First-principles data

Compound  Symmetry  System  Theory  Remark  Result
Al3Ti  I4/mmm, #139  Ru diffusion via vacancies, starting from Ru on Al's site and a vacancy of Al, whose lowest pair has Ru moved to Ti's site, rich limits set by the pure elements or spontaneous vacancies, ignoring other compounds  PBEsol on r2SCAN geometries  the same calculation in r2SCAN missed its lab check; an upper bound; diffusion in real samples may be far faster  activation energy of diffusion with equilibrium vacancies, Ti-rich 2.71 eV; activation energy of diffusion with equilibrium vacancies, Al-rich 3.25 eV
amorphous indium gallium zinc oxide with an atomic ratio of In:Ga:Zn = 1:3:6  -  Ga atom (bonded to 4 O; 3.67 Å from the defect) at an O vacancy (charge +2; the missing O was bonded to 1 Ga and 3 Zn; nearest metals Zn at 2.2 Å, Ga at 2.3 Å, Zn at 2.5 Å, Zn at 2.6 Å and Ga at 3.1 Å)  LAK on r2SCAN geometries  such values missed their lab check; a learned potential made the glass; includes a lasting rearrangement of the glass  gallium-71 quadrupolar coupling C_Q 12.4 MHz
single Re atom on free-standing ML 1H-WSe2 with a pair of nearest-neighbour vacant Se columns  -  -  rev-vdW-DF2 on r2SCAN+rVV10 geometries  not checked against measurements; leaving the opening costs more; at its deepest site the atom has taken the place of one W, which it pushed off  out-of-plane migration barrier through the layer, starting at the deepest site 0.76 eV
bilayer of GaSe-type Ga2SSe (Se-Ga-Ga-S from the bottom) on SnS2 sliding from AbC AccA to AbC BaaB stacking  -  sites lettered from the bottom, anions in capitals, strained to a common lattice  LDA  not checked against measurements; the LDA lacks long-range dispersion  interlayer binding energy (in AbC AccA stacking) 10.16 meV/Å²
densified amorphous SiO2  -  reaction Si-O + NH3 → Si-NH2 + H-O of one molecule with one Si-O bond, lowest found in a search over such bonds  r2SCAN+rVV10  barely checked against measurements; the glass is a bond-switching model; probably about 0.2 eV too low, to judge by coupled cluster on molecules  transition state energy ETS (referenced to the free gas and pristine glass) 0.24 eV
amorphous LaAlO3  -  one H2 molecule, at one cell's bottleneck, in a ring of 1 Al, 3 La and 4 O atoms, centred 1.83 Å from the nearest atom of the undisturbed glass, closest contact H to O 1.89 Å  transition-state theory on r2SCAN+rVV10  not checked against measurements; a learned potential made the glass; for the intact gas, which may also react with the glass; a lower path may be missing; uncertain by an order of magnitude or more; a real film may be far more permeable  decimal logarithm of the permeability P (mol m⁻¹ s⁻¹ Pa⁻¹) of that simulation cell in the dilute-gas limit at 25 °C -39.0; decimal logarithm of the permeability P (mol m⁻¹ s⁻¹ Pa⁻¹) of that simulation cell in the dilute-gas limit at 200 °C -29.7; decimal logarithm of the permeability P (mol m⁻¹ s⁻¹ Pa⁻¹) of that simulation cell in the dilute-gas limit at 400 °C -25.0
splitting of CH3OH* into CH3* and OH* on the (211) face of iridium with preadsorbed fluorine at 12.8 × 10¹⁴ cm⁻²  -  1.09 nm² cell  harmonic transition-state theory on RPBE//rev-vdW-DF2  the barrier may be far too high, as the path may not begin at the reactant's lowest pose  log10 of the forward rate coefficient in s⁻¹ at 200 °C -10.4; log10 of the forward rate coefficient in s⁻¹ at 300 °C -6.3; log10 of the forward rate coefficient in s⁻¹ at 400 °C -3.4
an O vacancy with added S near the interface of amorphous HfO2 on amorphous InGaZn4O7  -  0.2 Å into the amorphous HfO2 from interface 1  HSE06  one site in one model; one charge is only metastable; the passivant doesn't stay bonded at the defect; the defect moves or rebonds away from this site; includes a wider rearrangement of the stack; an unsure charge correction; its depth differs with its charge; this method missed its lab check  (+6/+5) charge transition level above the a-InGaZn4O7 VBM 2.80 eV
the gas-phase ligand exchange Ir(Me-amd)(CO)2 + Zn(C2H5)2 → Ir(C2H5)(CO)2 + Zn(Me-amd)(C2H5)  -  Me-amd: N,N'-dimethylacetamidinate  ωB97M-V//ωB97X-D3(BJ)  not checked against measurements; DFT didn't confirm the whole path; the saddle lies below the separated products; part of the path wasn't followed, so the barrier may be higher  ΔH‡(298 K) from separated reactants on the singlet surface 4.7 kJ mol⁻¹
(001)-oriented Si with an otherwise Cl-saturated 2×1 surface reconstruction  -  reaction I* + H* → HI(g) (recombinative desorption) at the two atoms of one dimer (Ge-I and Ge-H), 2.36 nm² cell  rev-vdW-DF2//r2SCAN+rVV10  r2SCAN+rVV10 missed its lab check on barriers  activation energy 1.44 eV; E(TS) − E(adsorbed products) 0.13 eV; overall energy barrier including desorption (largest rise from any state to a subsequent one) 2.10 eV
amorphous Si3N4 with 4.3 NH2 and 4.3 NH per nm²  -  band of the symmetric N-C stretch of CH3 bonded to N (mixed with the rock of CH3 bonded to N; the higher in wavenumber of 2 such; 2 modes per cell) at the reacting site after the step N-H* + Hf(NMe2)4 → N-Hf(NMe2)3* + HNMe2, 1.2 nm² cell  PBEsol  not checked against measurements; one small patch, and a learned potential made the glass; the product may have lower forms  surface-normal component of the infrared intensity per cell 46 km/mol
reaction Cu(P(CH3)3)(acac)* → Cu(acac)* + P(CH3)3* on Al/Cu-terminated η2-CuAl(001) (axes b < c < a)  -  acac: acetylacetonate  harmonic transition-state theory on optB88-vdW//rev-vdW-DF2  the same calculation in rev-vdW-DF2 missed its lab check on barriers  log10 of the forward rate coefficient in s⁻¹ at 200 °C 4.6; log10 of the forward rate coefficient in s⁻¹ at 300 °C 6.0; log10 of the forward rate coefficient in s⁻¹ at 400 °C 6.9; log10 of the reverse rate coefficient in s⁻¹ per surface site at 300 °C, for unit coverages of the reacting species 4.1; log10 of the reaction probability per incident gas molecule at 300 °C 0.0
reaction Ni(EtCp)2* → Ni(cyclo[C(CHCH3)CHCHCHCH])(EtCp)* + H* on Al/Ni-terminated NiAl(110) precovered with 1.8 CH3CH(CH2)CH3 per nm²  -  1.64 nm² cell  r2SCAN+rVV10//rev-vdW-DF2  the same calculation in rev-vdW-DF2 missed its lab check on clean surfaces' barriers; it binds differently on the clean surface  change in transition-state energy from the clean surface, with both energies relative to the gas 0.03 eV
hydrolytic cleavage of the silicon–oxygen bond of the SiO2 model compound Si(OH)2F-OSi(OH)3 by H3O⁺ in aqueous acid  -  6 further explicit waters, etchant at 1 mol/L, associative path  r2SCAN-D4/SMD//B3LYP-D4  this method missed its lab check; probably too high, as the hydronium must stay beside the bond  Gibbs free energy of activation ΔG‡ at 25 °C for the greatest climb from the reactants or any previously reached minimum 52.1 kJ mol⁻¹; log10(k_Eyring/s⁻¹) per bond at 25 °C with 1 mol/L etchant 3.7
monoclinic HfO2  P2_1/c, #14  point defect Pd_{Hf}, charge -1, spin 1/2, about C1 symmetry, nucleus: O with 1 Pd at 1.97 Å and 2 Hf at 2.02 to 2.11 Å, 1.97 Å from the atom with the most spin  HSE06  -  principal component of A(¹⁷O) with the smallest absolute value -11.5 MHz; principal component of A(¹⁷O) with the second-largest magnitude -11.9 MHz; largest-magnitude principal value of the ¹⁷O hyperfine tensor -24.3 MHz; core-polarization contribution to the ¹⁷O isotropic hyperfine coupling constant 2.71 MHz
amorphous indium gallium zinc oxide with an atomic ratio of In:Ga:Zn = 3:2:1  -  In atom (bonded to 5 O; to 6 O without the defect; 2.58 Å from the defect) at an O vacancy with two H 2.1 and 4.1 Å away (charge +2; as one H on metal and a hydroxyl; the missing O was bonded to 1 In and 2 Ga; the metals nearest to the vacant site are Ga at 2.4 Å, In at 2.5 Å, Ga at 2.6 Å, In at 3.2 Å and In at 3.3 Å)  r2SCAN  such values missed their lab check, which had only other elements; a learned potential made the glass  ¹¹⁵In NQCC (C_Q) -154 MHz; EFG asymmetry parameter η 0.78